First-principles data

At the LDA level, a neutral F monovacancy (site 5 of 6) in CaTl2HgF6 in P1, triclinic (supercell size: 30 atoms) (remark: doubtful: a missing or small moment may come from starting with too little spin, or none) shows a cell spin magnetic moment of 0.000 μB and a max. atomic spin moment ms of 0.000 μB.
At the r²SCAN level, a neutral Bi monovacancy (5-fold site) in Hf2GaBi3 in P-4m2, tetragonal (supercell size: 24 atoms) shows an average outward breathing displacement of the defect's nearest neighbours of 0.103 Å and a max. displacement of host atoms of 0.132 Å.
According to r²SCAN, a (10-11) film of SrZn2 (about 14 Å thick, with Eu for the outermost Sr) has a work function Φ of 2.84 eV.
At the MACE-MPA-0 (machine-learned potential) level, the (001) face of CrPd3Au in C2/c, monoclinic (6.8 Å thick) (remark: not the ground state) shows a γ_surf of 1.23 J m⁻².
According to HSE, KVN2 in I41/amd, tetragonal has a calculated band gap of 1.31 eV.
At the LAK level, Pt4Au3 in R-3m (remark: doubtful: it includes the strain energy of another functional's geometry) shows an E_form of 0.08 eV per atom.
At the PBEsol+DMFT level, the (110) face of inverse Heusler Mn2CoGa in F-43m, cubic (4.0 Å thick) shows a max. long-lived d moment (PM state) of 3.833 μB and a max. instantaneous d moment of 3.931 μB.
At the HSE level, the (11-20) face of Y2PdAs2 in P63mc, hexagonal (8.5 Å thick) shows a calculated smallest direct gap of 0.674 eV.
At the MEAM (force field) level, the (10-10) face of Fe4Co in P-3m1, trigonal (4.2 Å thick) shows a γ_surf of 2.15 J m⁻².
At the r²SCAN level, the (100) face of Cu8In in I4/mmm, tetragonal (11.6 Å thick) shows an average distance from each atom to its closest neighbor of 2.468 Å, a separation of the film's two opposite outermost atomic planes of 10.09 Å and a minimum interatomic distance of 2.379 Å.
According to LDA, a freestanding sheet of MoTe2 (molybdenum ditelluride) in P-6m2, hexagonal (4-layer-thick film) has a direction-averaged hole mass mh (harmonic mean) of 3.218 m₀.
According to HSE, a Cr substitutional on Sn in chalcopyrite zinc tin antimonide (1 of 8 replaced) (remark: doubtful: the moment doesn't fit the electron count, so bands are partly filled on this k-mesh) has a calculated E_gap (HOMO-LUMO) of 0.000 eV, a cell spin magnetic moment of 3 μB and a max. atomic spin moment ms of 3.730 μB.
According to GGA-PBEsol, InAl5Sb2As4 in Pm, monoclinic has an electron effective mass of 0.10 m₀.
According to MS-PBEl, the (001) surface of UCrO4 in P21/c (10.7 Å film) has a max. atomic spin moment ms of 2.803 μB.
According to MS0, a Ga substitutional on Co in Mn2CoAl in F-43m, cubic (1 of 8 replaced) (remark: doubtful: the run may have ended in a false, metastable or unconverged electronic or spin state) has a cell spin magnetic moment of 67.97 μB and a max. atomic spin moment ms of 3.733 μB.
At the r²SCAN+rVV10 level, CrGaSe3 in Cc, monoclinic shows a max. atomic spin moment ms of 3.050 μB.